DFT results

crystal & system & theory & remark & expansion (+) or contraction (−) of the 7–8 cation layer spacing relative to bulk (numbering starts at the face the polarization points toward) [%] \\
\hline
substrate-free ZrO2 film with a thickness of 8 cation layers, cut parallel to the (101) plane of the polar Pca21 crystal & P along c, 1 F⁻ adsorbed on the P+ surface and 1 F substituting for O on the P− surface per 37 Å² & r2SCAN+rVV10 & not checked against measurements & -9.5 \\